Simulation summary

Compound & Case & Functional & Remark & Result \\
\hline
transition state for F penetration into the Si-terminated IrSi(011) surface & axes b < a < c, the most weakly bound atom of an adsorbed layer of 5.1 F atoms/nm² (4 per cell), with the others left on the surface, between its most stable site on the surface and that up to 2.15 Å deep & rev-vdW-DF2 & - & signed vertical distance of F above the clean slab's top atoms -2.00 Å; F–Si nearest-neighbour distance 1.96 Å; F–Ir nearest-neighbour distance 2.32 Å; d(F–F) to the nearest other atom of the adlayer 5.17 Å; net charge on fluorine (Bader partitioning) -0.78 e \\
subsurface interstitial F under the N-terminated ε-TaN(10-11) surface & the most weakly bound atom of an adsorbed layer of 4.8 F atoms/nm² (4 per cell), with the others left on the surface, most stable site up to 2.15 Å deep & rev-vdW-DF2 & metastable, as a structure with a displaced host atom lies lower & signed vertical distance of F above the clean slab's top atoms -2.10 Å; F–Ta nearest-neighbour distance 2.07 Å; F–N nearest-neighbour distance 2.33 Å; d(F–F) to the nearest other atom of the adlayer 4.15 Å; net charge on fluorine (Bader partitioning) -0.75 e \\